First-principles data

We ran DFT-HSE06 on N migration by the vacancy mechanism in monoclinic HfO2 (space group P21/c) (path: the lowest for long-range travel along one line, on O's site, paired with a vacancy of O, charge -1) (remark: a rival form or path lies close; not checked against measurements) and found that its pressure derivative of the migration barrier, dE_m/dP is -1.4 Å3, its strain derivative of the migration barrier for biaxial strain in the (001) plane (tensile positive) is -5 meV/% and its strain derivative of the migration barrier for uniaxial stress along [100] (tensile strain positive) is 6 meV/%.
When Cu migration by the interstitial mechanism in 4H-SiC (space group P63mc) (path: the lowest for long-range travel, charge +1) is calculated with DFT-PBEsol (remark: a rival form or path lies close; not checked against measurements), the pressure derivative of the migration barrier, dE_m/dP is 1.8 Å3, the strain derivative of the migration barrier for biaxial strain in the (001) plane (tensile positive) is -14 meV/%, the lower limit over orientations of the slope of hopping barrier versus tensile strain, uniaxial loading along [100] is -45 meV/% and the maximum strain derivative of the migration barrier over orientations, uniaxial stress along [100] (tensile strain positive) is 14 meV/%.
When diffusion of interstitial Ga in 2H-AlN (path: the lowest for long-range travel within one plane, charge +3) is calculated with DFT-PBEsol (remark: a rival form or path lies close; not checked against measurements), the pressure derivative of the migration barrier, dE_m/dP is 5.6 Å3, the strain derivative of the migration barrier for biaxial strain in the (001) plane (tensile positive) is -29 meV/%, the lower limit over orientations of the slope of hopping barrier versus tensile strain, uniaxial loading along [100] is -34 meV/% and the maximum strain derivative of the migration barrier over orientations, uniaxial stress along [100] (tensile strain positive) is 21 meV/%.
When O migration by the interstitial mechanism in MnP-type NiSi (space group Pnma) (path: the lowest for long-range travel along one line) is calculated with RPBE (remark: a rival form or path lies close; not checked against measurements), the pressure derivative of the migration barrier, dE_m/dP is -1.7 Å3, the strain derivative of the migration barrier for biaxial strain in the (001) plane (tensile positive) is -58 meV/% and the strain derivative of the migration barrier for uniaxial stress along [100] (tensile strain positive) is -38 meV/%.
We ran DFT-HSE06 on P-vacancy-assisted migration of P-site As in zinc blende InP (path: the lowest for long-range travel, charge +1) (remark: a rival form or path lies close; the same calculation in r2SCAN missed its lab check) and found that its pressure derivative of the migration barrier, dE_m/dP is 9.6 Å3, its biaxial strain sensitivity of the activation energy for migration, (001) plane, tension positive, signed minimum over orientations is -149 meV/%, its dE_m/dε for in-plane biaxial strain, (001) plane (ε > 0 in tension, max. over orientations) is 127 meV/%, its lower limit over orientations of the slope of hopping barrier versus tensile strain, uniaxial loading along [110] is -104 meV/% and its maximum strain derivative of the migration barrier over orientations, uniaxial stress along [110] (tensile strain positive) is 69 meV/%.
When Si migration by the vacancy mechanism in Rh (space group Fm-3m) (path: the lowest for long-range travel, on Rh's site, paired with a vacancy of Rh) is calculated with RPBE (remark: the same calculation in PBEsol missed its lab check), the pressure derivative of the migration barrier, dE_m/dP is 2.9 Å3, the biaxial strain sensitivity of the activation energy for migration, (111) plane, tension positive, signed minimum over orientations is -82 meV/%, the dE_m/dε for in-plane biaxial strain, (111) plane (ε > 0 in tension, max. over orientations) is -7 meV/%, the lower limit over orientations of the slope of hopping barrier versus tensile strain, uniaxial loading along [100] is -77 meV/% and the maximum strain derivative of the migration barrier over orientations, uniaxial stress along [100] (tensile strain positive) is 13 meV/%.
When diffusion of interstitial W in m-ZrO₂ (path: the lowest for long-range travel along one line, charge +2) is calculated with DFT-PBEsol (remark: a rival form or path lies close; not checked against measurements), the pressure derivative of the migration barrier, dE_m/dP is 4.3 Å3, the strain derivative of the migration barrier for biaxial strain in the (001) plane (tensile positive) is -194 meV/% and the strain derivative of the migration barrier for uniaxial stress along [100] (tensile strain positive) is -19 meV/%.
When As migration by the vacancy mechanism in rock-salt TiN (space group Fm-3m) (path: the lowest for long-range travel, on N's site, paired with a vacancy of N) is calculated with RPBE (remark: a rival form or path lies close; not checked against measurements), the pressure derivative of the migration barrier, dE_m/dP is 7.1 Å3, the biaxial strain sensitivity of the activation energy for migration, (001) plane, tension positive, signed minimum over orientations is -254 meV/%, the dE_m/dε for in-plane biaxial strain, (001) plane (ε > 0 in tension, max. over orientations) is -144 meV/%, the lower limit over orientations of the slope of hopping barrier versus tensile strain, uniaxial loading along [100] is -103 meV/% and the maximum strain derivative of the migration barrier over orientations, uniaxial stress along [100] (tensile strain positive) is -14 meV/%.
When W-vacancy-assisted migration of W-site Mg in W (space group #229) (path: the lowest for long-range travel) is calculated with DFT-PBEsol (remark: this method missed its lab check), the pressure derivative of the migration barrier, dE_m/dP is 0.6 Å3, the biaxial strain sensitivity of the activation energy for migration, (110) plane, tension positive, signed minimum over orientations is -84 meV/%, the dE_m/dε for in-plane biaxial strain, (110) plane (ε > 0 in tension, max. over orientations) is 62 meV/%, the lower limit over orientations of the slope of hopping barrier versus tensile strain, uniaxial loading along [100] is -9 meV/% and the maximum strain derivative of the migration barrier over orientations, uniaxial stress along [100] (tensile strain positive) is 0 meV/%.